First-principles data

Tl2SrTe4 [Cccm] was studied in HSE, where its calculated band gap Eg equals 0.49 eV.
lead(II) chloride [P63mc, No. 186] was studied in HSE, where its calculated band gap Eg equals 4.63 eV. Experimentally, PbCl2 (orthorhombic, Pnma) has a band gap of 4.88 eV (298 K).
OsC2O2I3 [Cm, No. 8] was studied in r²SCAN+D3, where its calculated band gap Eg equals 1.18 eV.
Within HSE, SrBe(OH)4 [P21, No. 4] is found to have a calculated band gap Eg of 6.68 eV.
K2TiS3 [C2/c, No. 15] was studied in r²SCAN+rVV10, where its calculated band gap Eg equals 1.43 eV.
Within an optimally tuned hybrid with spin-orbit coupling, cubic rubidium magnesium fluoride is found to have a calculated band gap Eg of 13.07 eV.
Rb2Cd2O3 [P21/c] was studied in HSE, where its calculated band gap Eg equals 1.99 eV.
Within HSE, lithium thioantimonate [I-43m, No. 217] is found to have a calculated band gap Eg of 3.06 eV.
Within HSE, ThZrO4 [P21/m, No. 11] is found to have a calculated band gap Eg of 5.03 eV.
Within r²SCAN, Hf2HgSe [P63/mmc, No. 194] is found to have a calculated band gap Eg of 0.00 eV.
TiBrCl2 [Cmcm, No. 63] was studied in r²SCAN+U+rVV10, where its calculated band gap Eg equals 1.56 eV.
Within GGA-PBE, double perovskite Ba2SmIrO6 (remark: 4f levels left out) is found to have a calculated band gap Eg of 0.00 eV.